First-principles data

With DD-PBE0 on HSE06 geometries, we obtain for a Li dopant on an Al site in wurtzite aluminum nitride (charge -1, spin 1/2, about C3v symmetry, nucleus: N with 4 Al at 1.89 to 1.91 Å, 2.88 Å from the atom with the most spin, mean of 3 alike) an isotropic ¹⁴N hyperfine coupling a of 3.57 MHz, an axial ¹⁴N hyperfine coupling b (A∥ = a + 2b) of 2.39 MHz, a quadrupole coupling eQVzz/h of ¹⁴N of 0.19 MHz and a net spin on the atom (in its Voronoi cell) of 0.041 electrons.
Calculations on a pair made of an Al dopant on a Si site and an Al dopant on a Si site in sinoite (disilicon dinitride oxide) (charge +1, spin 3/2, about C1 symmetry, nucleus: N with 1 Si at 1.74 Å and 2 Al at 1.86 to 1.88 Å, with the most spin) with DD-PBE0 on HSE06 geometries yield an isotropic ¹⁴N hyperfine coupling a of 9.24 MHz, an axial ¹⁴N hyperfine coupling b (A∥ = a + 2b) of 12.8 MHz, a quadrupole coupling eQVzz/h of ¹⁴N of 5.54 MHz and a net spin on the atom (in its Voronoi cell) of 0.882 electrons.
With HSE, we obtain for a Pd dopant on a Si site in β-silicon nitride (charge -3, spin 1/2, about C1 symmetry, nucleus: N with 2 Si at 1.65 Å and 1 Pd at 2.13 Å, 2.13 Å from the atom with the most spin) an isotropic ¹⁴N hyperfine coupling a of 49.8 MHz, an axial ¹⁴N hyperfine coupling b (A∥ = a + 2b) of 7.05 MHz, a quadrupole coupling eQVzz/h of ¹⁴N of -2.01 MHz, a field-gradient asymmetry η of 0.13, a net spin on the atom (in its Voronoi cell) of 0.145 electrons and a net s spin on the atom (in its PAW sphere) of 0.018 electrons.
With DD-PBE0 on HSE06 geometries, we obtain for a pair made of a Be dopant on a B site and a Mg dopant on a B site in BN (boron nitride) in F-43m (charge -1, spin 1/2, about Cs symmetry, nucleus: N with 3 B at 1.50 to 1.52 Å and 1 Mg at 1.85 Å, 2.96 Å from the atom with the most spin) an isotropic ¹⁴N hyperfine coupling a of 1.84 MHz, an axial ¹⁴N hyperfine coupling b (A∥ = a + 2b) of 2.09 MHz, a quadrupole coupling eQVzz/h of ¹⁴N of -3.01 MHz and a net spin on the atom (in its Voronoi cell) of 0.032 electrons.
Calculations on a pair made of a Sn dopant on a Ga site and a missing N atom in wurtzite gallium(III) nitride in P63mc (charge +1, spin 1/2, about C1 symmetry, nucleus: N with 3 Ga at 1.95 Å and 1 Sn at 2.10 Å, 5.05 Å from the atom with the most spin) with r2SCAN on HSE06 geometries (remark: in a test radical the isotropic part was over 25% off the all-electron value) yield an isotropic ¹⁴N hyperfine coupling a of 24.6 MHz and an axial ¹⁴N hyperfine coupling b (A∥ = a + 2b) of 2.23 MHz.
With HSE, we obtain for N on O's site next to Sc on Hf's site in HfZrO4 in Pc (polar orthorhombic phase, Hf and Zr in alternate (001) planes, charge +3, spin 1/2, on the O site with 2 Hf and 1 Zr at a mean 2.11 Å, about C1 symmetry, nucleus: N with 2 O at 1.34 to 1.35 Å, 1 Sc at 2.29 Å and 1 Hf at 2.30 Å, part of the defect and with the most spin) an isotropic ¹⁴N hyperfine coupling a of 33.0 MHz, an axial ¹⁴N hyperfine coupling b (A∥ = a + 2b) of 35.1 MHz, a quadrupole coupling eQVzz/h of ¹⁴N of 4.62 MHz, a field-gradient asymmetry η of 0.31, a net spin on the atom (in its Voronoi cell) of 0.573 electrons and a net s spin on the atom (in its PAW sphere) of 0.019 electrons.